DFT results

Within transition-state theory on ωB97M-V//r2SCAN+rVV10, the reaction O-H* + Si2H6 → O-SiH3* + SiH4 on amorphous HfO2 surface bearing 6.7 OH groups per nm² (1.19 nm² periodic slab, gas held at 10 Pa) (remark: r2SCAN+rVV10 missed its lab check on sticking probabilities; one patch of a glass that a learned potential made; with estimated vibrations) is found to have a log₁₀ of the net reaction rate per surface site (s⁻¹) at 150 °C, side reactions ignored of -5.4, a log₁₀ of the net reaction rate per surface site (s⁻¹) at 250 °C, side reactions ignored of -4.5, a log₁₀ of the net reaction rate per surface site (s⁻¹) at 350 °C, side reactions ignored of -3.8 and a log₁₀ of the net reaction rate per surface site (s⁻¹) at 450 °C, side reactions ignored of -3.3.

Within transition-state theory on rev-vdW-DF2//r2SCAN+rVV10, the reaction HfCl4 → HfCl3* + Cl* at a full inhibitor layer of (dimethylamino)trimethylsilane (bound by SiMe3(NMe2) → SiC3H9* + C2H6N*; 1.2 per nm²) on 0.50 ML O/W(110) in the (2×1) phase (3-fold hollow sites) (1.70 nm² periodic slab, gas held at 10 Pa) (remark: not checked against measurements; a higher saddle may lie on the way; no saddle was found; the product can fall back, so it assumes a further step that takes 1 s; the products lie above the transition state; with estimated vibrations) is found to have a log₁₀ of the net reaction rate per surface site (s⁻¹) at 150 °C, side reactions ignored of -2.8, a log₁₀ of the net reaction rate per surface site (s⁻¹) at 250 °C, side reactions ignored of -3.1 and a log₁₀ of the net reaction rate per surface site (s⁻¹) at 350 °C, side reactions ignored of -4.7.

Within transition-state theory on optB88-vdW//r2SCAN+rVV10, the reaction [C4H9O3P]H* + Ru(EtCp)(dmpd) → [C4H9O3P]Ru(EtCp)* + Hdmpd (Ru(EtCp)(dmpd) = (2,4-dimethylpentadienyl)(ethylcyclopentadienyl)ruthenium) at a full inhibitor layer of butylphosphonic acid (bound by BuPO3H2 + OH* → PC4H10O3* + H2O; 0.7 per nm²) on SiOCH model surface of methylated a-SiO2 (2.8 Si-CH3/nm², 1.4 OH/nm²) (1.45 nm² periodic slab, gas held at 10 Pa) (remark: not checked against measurements; from a constrained structure, not a true saddle; one patch of a glass that a learned potential made; the slab may have a lower form; the top may be a constrained point on the way into the layer; with estimated vibrations) is found to have a log₁₀ of the net reaction rate per surface site (s⁻¹) at 150 °C, side reactions ignored of -8.0, a log₁₀ of the net reaction rate per surface site (s⁻¹) at 250 °C, side reactions ignored of -6.7 and a log₁₀ of the net reaction rate per surface site (s⁻¹) at 350 °C, side reactions ignored of -5.8.

Within transition-state theory on r2SCAN+rVV10, the reaction [C4H9S]* + MoO2Br2 → Br* + [C4H9S]MoO2Br at a full inhibitor layer of butanethiol (bound by BuSH → C4H9S* + ½ H2; 5.6 per nm²) on clean TiN(100) (1.78 nm² periodic slab, gas held at 10 Pa) (remark: not checked against measurements; from a constrained structure, not a true saddle; other bonds change too; the reference layer relaxed to a lower form; the top may be a constrained point on the way into the layer; with estimated vibrations) is found to have a log₁₀ of the net reaction rate per surface site (s⁻¹) at 250 °C, side reactions ignored of -16.9, a log₁₀ of the net reaction rate per surface site (s⁻¹) at 400 °C, side reactions ignored of -13.5 and a log₁₀ of the net reaction rate per surface site (s⁻¹) at 550 °C, side reactions ignored of -11.3.